DFT results

With one-shot HSE06 on r2SCAN+rVV10 orbitals and geometries, we obtain for a free-standing (011) film of 8 cation layers cut from polar orthorhombic (Pca21) HfO2 (polar axis c, at +3% biaxial strain, with 1 × (OH⁻ added on the positive face and H⁺ added on the negative face) per 39 Å² cell) (remark: not checked against measurements; sensitive to the arrangement of H; the k-mesh can miss a band edge) an ionization potential of the positively poled surface of 7.75 eV, an ionisation energy at the polarisation's negative face of 5.95 eV, an EA (positive polar face) of 3.07 eV, an electron affinity of the negative polar surface of 1.26 eV and a calculated band-gap energy (counting any surface states) of 4.69 eV.